- K3VO4(100) surface (space group I-42m), film thickness 5.6 Å: GGA-PBEsol electron affinity 0.86 eV
- PrCoGe3 (space group I4mm): HSE06 hybrid DFT magnetic moment 0.41 μB/atom
- Mg4La2PtPd(010) surface (space group Amm2), film thickness 8.5 Å: r2SCAN meta-GGA surface energy 1.02 J/m2
- Ba4Ir2O9 (space group P-3m1), Br_O (5-fold site), 1 of 18 replaced: SOGGA (remark: doubtful: it includes the strain energy of another functional's geometry) substitution energy 1.24 eV
- NbWSnS6 (space group Cm): HSE06+D3(BJ) theoretical band gap 0.00 eV
- FrK2F3 (space group P-3m1), Cs_Fr, 1 of 9 replaced: r2SCAN meta-GGA lattice constant a 3.962 Å, lattice constant c 9.697 Å, mean distance from the doped site to its 6 nearest neighbours 2.970 Å, change in volume per atom -0.334 %
- Ta4Mo2RuCo (space group R-3m), W_Mo, 1 of 8 replaced: HSE06 hybrid DFT density of states within about 0.4 eV of the Fermi level 0.289 states/eV per atom, spin polarisation near the Fermi level 22.98 %, net spin moment of the cell 5.308 μB, largest spin moment on one atom 1.844 μB
- InGa5Se5S (space group Cm): rVV10 electron effective mass 0.07 m_e
- YMnGeO5 (space group P-1), Al_Ge, 1 of 4 replaced: HSE06 hybrid DFT substitution energy -2.16 eV
- PbCdSn2Se3S (space group Cm): GGA-PBEsol (remark: doubtful: the cell and its end members may not have kept one structure) energy of mixing from PbCdSn2Se4 and PbCdSn2S4 in the C2/m structure 2.347 meV/atom
- hexagonal Y2O3 (space group P-3m1), Cd_Y, 1 of 18 replaced: r2SCAN+D3(BJ) net spin moment of the cell 0.992 μB, largest spin moment on one atom 0.138 μB
- W3MoC4(11-20) surface (space group P-6m2), film thickness 4.3 Å: HSE06 hybrid DFT (remark: doubtful: it includes the strain energy of another functional's geometry) surface energy 4.21 J/m2
- NaSrRhF6 (space group P312), O_i⁰, simulation box of 27 atoms: vdW-DF-C09 net spin moment of the cell 1.998 μB, largest spin moment on one atom 0.812 μB
- Ca4NiO6 (space group R-3c), Sc substituting for Ca (8-fold site), 12.5% Sc: HLE17 net spin moment of the cell 0.999 μB, largest spin moment on one atom 0.798 μB
- δ′-SrSiO3 (space group P21/c), Se_O (site 3 of 6), 1 of 24 replaced: r2SCAN+D4 (remark: doubtful: it includes the strain energy of another functional's geometry) substitution energy 5.38 eV
- LaPt2Ga(11-20) surface (space group P63/mmc), film thickness 10.9 Å: HSE06 hybrid DFT density of states within about 0.2 eV of the Fermi level 0.399 states/eV per atom
- Mg2Al2S2Se3, neutral Al-on-Mg antisite in a sheet, 36-atom cell, from the pure elements: HSE06 hybrid DFT (remark: doubtful: it includes the strain energy of another functional's geometry) formation energy 2.19 eV
- TiIrCoGe (space group I-4m2), (100) surface, 9.6 Å film: mBEEF (remark: doubtful: it includes the strain energy of another functional's geometry) surface energy 2.42 J/m2
- TiTaRu2 (space group Cmmm), Fe substituting for Ru (site 1 of 2), 1 in 12: SevenNet-0 (machine-learned potential) substitution energy 0.58 eV
- RbK3Na2As2 (space group P3m1): GGA-PBEsol (remark: without LO-TO splitting) highest zone-center phonon 160 cm-1
- rhombohedral BaBiO3 (space group R-3), Sn_Bi (site 1 of 2), 1 of 6 replaced: r2SCAN+rVV10 substitution energy -2.06 eV
- zinc-blende ZnS, Si_Zn, 1 of 16 replaced: SevenNet-l3i5 (machine-learned potential) substitution energy 2.18 eV
- AgBrCl, Br_Cl⁰ in a sheet, 36-atom supercell, elemental reference states: HSE06 hybrid DFT (remark: doubtful: it includes the strain energy of another functional's geometry) formation energy 0.05 eV
- hexagonal Mg3BN3, Fe_Mg (4-fold site), 1 of 18 replaced: B1WC theoretical widest gap near the Fermi level 1.300 eV, net spin moment of the cell 4 μB, largest spin moment on one atom 3.432 μB